Computed values

Ga8Ba8O19(010) surface (No. 12) was studied in r2SCAN (remark: perhaps lowered by a distortion), where its surface energy equals 0.8 J/m². InPbLiO4 (No. 74) was studied in r²SCAN+rVV10, where its density equals 6.96 g/cm³, its energy above competing phases equals 22 meV/atom and its cohesive energy equals 4.26 eV/atom. Within r²SCAN+rVV10, Sr2Cu2CoO2Se2 (I4/mmm) is found to have a calculated band gap of 1.3 eV. Ga3In2As3S3(121) surface (No. 25) was studied in r²SCAN+rVV10, where its surface energy equals 0.8 J/m².